DFT results

r²SCAN+rVV10//rev-vdW-DF2 run on reaction NH2* + O* -> NH* + OH* on silicon-terminated ZrSi2(021) (axis order c < a < b) (remark: not checked against measurements) finished: ΔE of reaction with adsorbates at infinite separation = 0.52 eV
r²SCAN run on zinc-blende InP, O–Be defect pair (O_P–Be_In), Cs geometry, charge q = +2 finished: bond length r(Be–O) at the defect centre (64-site cell, one-point Brillouin-zone sampling) = 1.487 angstrom, net spin magnetic moment = 0 μ_B
LDA run on rutile TiO2 with 4 interstitial H and 1 Ti vacancy in 16 formula units, energetically most favorable arrangement found, stress-free (P1), referred to the ideal rutile cell with a ≤ b (remark: not checked against measurements; the rutile cell can't hold a distortion that may lower it; the cell is polar, so this may be a frozen ferroelectric's response; undoped rutile TiO2 comes out much too soft; includes local shifts around the defects) finished: ionic contribution to the polarization based on formal charges = 5.9 μC/cm²
r²SCAN + T-matrix and Boltzmann transport run on beta-Ga2O3 in C2/m, Na on the Ga site (Na_Ga), octahedral Ga site, neutral charge state, defect concentration 1 × 10²⁰ cm⁻³, directionally averaged (remark: this method missed its lab check; rough, as an atom is too loosely held to be harmonic) finished: phonon heat conductivity at a temperature of 200 K = 14.0 W/mK, phonon heat conductivity at a temperature of 400 K = 8.62 W/mK, phonon heat conductivity at a temperature of 600 K = 6.33 W/mK
r²SCAN-D4//ωB97X-D3(BJ) run on protonolysis reaction HfCl4 + CH3C(O)OH → Hf(CH3C(O)O)Cl3 + HCl in the gas phase (remark: the same calculation in ωB97M-V missed its lab check on transition metals' reaction enthalpies) finished: reaction enthalpy ΔHr (298 K) = -16.8 kJ mol⁻¹
r²SCAN run on zinc-blende GaAs in F-43m, Ga on As's site next to Mg on Ga's site, in its lowest form at each charge finished: P_min (q = -1, EF at VBM), lowest principal value of the elastic dipole tensor Pij (P > 0 for expansion) = -2.6 eV, median eigenvalue of Pij for q = -1 and EF = Ev (positive = lattice expansion) = 8.5 eV, largest principal value of the elastic dipole tensor in charge state -1 with the Fermi level at the VBM (positive for lattice expansion) = 8.5 eV
r²SCAN run on amorphous indium gallium zinc oxide with an atomic ratio of In:Ga:Zn = 1:3:2, Zn atom (bonded to 4 O; 3.75 Å from the defect) at interstitial H (charge +1; as a hydroxyl; nearest metals Ga at 2.3 Å, Ga at 2.4 Å, Zn at 2.5 Å, Zn at 2.9 Å and Ga at 3.1 Å) (remark: such values missed their lab check; a learned potential made the glass; includes a lasting rearrangement of the glass) finished: C_Q (e²qQ/h) of ⁶⁷Zn = 12.0 MHz, EFG asymmetry parameter η = 0.85
r²SCAN + T-matrix and Boltzmann transport run on Ge-I, substitutional Te dopant (Te_Ge), q = +1, S = 1/2, n_def = 1 × 10²⁰ cm⁻³, no scattering by free electrons or holes (remark: this method missed its lab check on dopants that give free carriers; leaves out scattering by the defect's spin or reorientation; sensitive to a small gap between the defect's levels) finished: phonon heat conductivity at a temperature of 200 K = 53.0 W/mK, phonon heat conductivity at a temperature of 400 K = 29.7 W/mK, phonon heat conductivity at a temperature of 600 K = 20.8 W/mK
r²SCAN+rVV10 run on initially bare Ru(10-10), after adsorbing 8.7 I per nm², 0.92 nm² cell (remark: its electronic state is in doubt; r2SCAN+rVV10's magnetism here may be an artefact; this method missed its lab check on level shifts) finished: Φ = 4.96 eV, change in work function from the unmodified surface = 0.10 eV
HSE06 at r²SCAN's lattice run on monoclinic ZrO2, N–Hf defect pair (N_O–Hf_Zr), charge +4, at a 3-fold site of O, C1 symmetry, local vibrational mode: the highest of 2 (remark: its lab check passed, but had no case like this) finished: ν_harm = 1190 cm-1
r²SCAN run on H-occupied O vacancy in amorphous Sn-Zn oxide with Sn:Zn = 1:1, one H–Zn bond (1.62 Å) and one H–Sn bond (1.85 Å), first O neighbour of H at 2.56 Å, defect in the -1 charge state (remark: a learned potential made the glass; this method's wavenumbers just missed their lab check) finished: top harmonic frequency among the H vibrations = 1790 cm-1, net charge on H by Bader partitioning = -0.41 e
r²SCAN-D4/SMD//B3LYP-D4 run on B-O bond-breaking reaction in wet etching of borosilicate glass (modeled as a B(OH)2-OSi(OH)3 cluster) by aqueous HF, extra explicit waters: 2, etchant: 1 M, mechanism: associative, path: alternative to the lowest found (remark: this method missed its lab check) finished: ΔG‡(25 °C, largest rise from reactants or any earlier minimum) = 47.3 kJ mol⁻¹
r²SCAN run on amorphous In-Zn oxide (In:Zn = 1:5), In atom (bonded to 6 O; 2.74 Å from the defect) at interstitial H (charge +1; as a hydroxyl; nearest metals Zn at 2.3 Å, Zn at 2.4 Å, In at 2.5 Å, In at 2.7 Å and Zn at 2.9 Å) (remark: such values missed their lab check, which had only other elements; a learned potential made the glass) finished: ¹¹⁵In NMR quadrupolar coupling parameter C_Q = -235 MHz, EFG asymmetry parameter η = 0.58
optB86b-vdW on r²SCAN geometries run on ScAl in Pm-3m, Cd on Al's site, rich limits set by the pure elements or spontaneous vacancies, ignoring other compounds (remark: not checked against measurements) finished: dissolution energy of Cd from bulk Cd (Sc-rich) = -0.61 eV, dissolution energy of Cd from bulk Cd (Al-rich) = 0.34 eV
LAK on r²SCAN geometries run on amorphous indium gallium zinc oxide with an atomic ratio of In:Ga:Zn = 5:1:3, O atom (bonded to 1 In and 2 Zn; to 1 In, 1 Ga and 2 Zn without the defect; 1.75 Å from the defect) at an O vacancy (charge +2; the missing O was bonded to 1 In, 1 Ga and 1 Zn; nearest metals Ga at 1.8 Å, Zn at 2.1 Å, In at 2.4 Å, Zn at 3.3 Å and In at 3.4 Å) (remark: such values missed their lab check; a learned potential made the glass) finished: oxygen-17 quadrupolar coupling C_Q = 3.94 MHz
r²SCAN run on amorphous indium gallium zinc oxide with an atomic ratio of In:Ga:Zn = 1:1:4, H atom (neighbours Zn at 1.59 Å (which has 3 O), Zn at 1.90 Å (3 O); nearest O at 2.57 and 2.81 Å) at an O vacancy holding one H (charge -1; as H on metal; the missing O was bonded to 1 Ga and 2 Zn; nearest metals Zn at 1.4 Å, Ga at 1.8 Å, Zn at 2.0 Å, Zn at 3.4 Å and In at 3.6 Å) (remark: such values missed their lab check, which had only other elements; a learned potential made the glass; it may ionize in a larger cell; metals trap two of the electrons, and in HSE06 such forms are almost never as stable as charge +1) finished: electric quadrupole coupling constant C_Q of the ²H nucleus = 0.060 MHz, EFG asymmetry parameter η = 0.28